First-principles data

Crystal & System & Theory & Remark & ΔE_final of the relaxed Xe-holding slab and everything that left it, at rest, relative to the untouched slab plus free Xe [eV] \\
\hline
p(2×2)-reconstructed clean Si(100) with buckled dimers & one impact of a neutral 50 eV Xe atom, incident along the normal, aimed at a point 0.1 Å from the highest Si atom, on a line that passes 0.10 Å from Si at the top and 1.82 Å from Si 1.4 Å below the top, slab at 0 K & r2SCAN & not checked against measurements; the slab is thin for this impact; not converged with the k-mesh; one trajectory, not a mean & 15.74 \\